Crystal & Symmetry & Case & Theory & Remark & Result \\
\hline
L21 YPd$_{2}$Sn(110) surface & - & 7.1 Å thin film & GGA-PBEsol & - & mean density of states in a window of roughly ±0.2 eV centred on E$_{F}$ 0.398 states/eV per atom \\
Cs2LiYI6 & Fm-3m & neutral Li vacancy, 40-atom cell, from the pure elements & SevenNet-0 (machine-learned potential) & - & E$_{f}$ 1.35 eV \\
Al1 O1 Zr6(11$\bar{2}$0) surface & No. 148 & 4.2 Å thin film & GGA-PBEsol & - & work function φ 3.54 eV \\
Ba1 Ge2 Mn2 & No. 139 & - & SevenNet-0 (machine-learned potential) & doubtful: it relaxed to a cell whose proportions differ from the given one's by over 8% & E$_{f}$ -0.28 eV atom⁻¹ \\
Ba1 Cl2 H2 O7 & No. 15 & Se$_{O}$ (site 4 of 4), 1/14 substitution & r²SCAN0 & - & calculated max. energy gap near E$_{F}$ 4.727 eV; calculated energy separation between the highest filled and lowest empty states 4.727 eV \\
Al1 Ti4 V1 & No. 38 & - & r²SCAN & - & Θ$_{D}$ (elastic) 403.2 K \\
Ga6AlSb7 & Imm2 & In substituting for Ga (site 2 of 3), 1 in 12 & HSE06 & - & calculated max. energy gap near E$_{F}$ 0.838 eV; calculated energy separation between the highest filled and lowest empty states 0.838 eV \\
Ir3 Y2 Zr1(10$\bar{1}$0) surface & No. 194 & 4.9 Å thin film & r²SCAN+SOC & - & mean density of states in a window of roughly ±0.2 eV centred on E$_{F}$ 0.949 states/eV per atom \\
In3 Sb1 Te6 & No. 11 & Se$_{Te}$ (site 1 of 6), 1/24 substitution & rVV10 & - & ΔE$_{sub}$ -0.34 eV \\
Ge3C2 & Imm2 & (110) surface, 11.4 Å film & r²SCAN & - & surface formation energy 1.71 J/m² \\
C2 Ge1 Hf4 Si1(11$\bar{2}$0) surface & No. 187 & 4.9 Å thin film & HSE06 & - & work function φ 3.25 eV \\
Cs1 P2 S7 V1 & No. 5 & - & r²SCAN+D3(BJ) & - & largest local magnetic moment (spin contribution) 1.805 μ_B \\
NbNi3 & P63/mmc & - & HSE06 & - & mean density of states in a window of roughly ±0.2 eV centred on E$_{F}$ 0.377 states/eV per atom \\
Li3 P1 Se4 & No. 31 & - & PET-OMat-S (machine-learned potential) & - & E$_{f}$ -0.78 eV atom⁻¹ \\
Au3 Nb13 & No. 38 & - & r²SCAN & - & cell length a 6.706 Å; lattice constant b 9.259 Å; unit cell dimension c 9.206 Å \\
Ge1 La1 P1 Ru2(100) surface & No. 107 & 8.3 Å thin film & r²SCAN+SOC & - & calculated electronic band gap 0.00 eV \\
Fe5 Mn2(010) surface & No. 2 & 10.6 Å thin film & GGA-PBEsol & - & magnetic moment per atom 2.09 Bohr magnetons per atom \\
IrSn4 & Ccce & (010) surface, 5.7 Å film & r²SCAN+SOC & doubtful: it includes the strain energy of another functional's geometry & surface formation energy 0.60 J/m² \\
Cu3 La2 Si1(10$\bar{1}$0) surface & No. 194 & 4.8 Å thin film & vdW-DF-cx & doubtful: it includes the strain energy of another functional's geometry & surface formation energy 1.46 J/m² \\
TlInSe & - & (100) film, about 11 Å thick (on the ordered crystal's own axes), with K for the outermost Tl & HSE06 & - & EA 1.75 eV \\
Ag1 Al1 & No. 11 & - & HSE06 & - & mean density of states in a window of roughly ±0.2 eV centred on E$_{F}$ 0.217 states/eV per atom \\
YWN3 & C2/m & (010) surface, 5.3 Å film & HSE12s & - & calculated direct gap E$_{g}$,dir 1.434 eV \\
C6 Nb1 Si3 Ti2 & No. 156 & - & TM & - & mean density of states in a window of roughly ±0.4 eV centred on E$_{F}$ 0.253 states/eV per atom \\
Li1 Mg1 Na1 Se4 Zr1 & No. 10 & - & TM & - & E$_{f}$ -1.34 eV atom⁻¹ \\